Simulation summary

According to ωB97M-V/SMD//B3LYP-D4, the second transition state in the aqueous cleavage of the Si-N bond of Si(OSiH3)2(NH2)-NHSiH3 (a cluster model of silicon oxynitride) by H3PO4 with H3O⁺ (3 further explicit waters, etchant at 1 mol/L, its parts already together, associative path; at this point: H transfer) has a Si-N Wiberg bond order (bond to the leaving group) of 0.63, an intrinsic atomic orbital charge on the central Si of 1.83 e and an intrinsic atomic orbital charge on the leaving N of -1.05 e.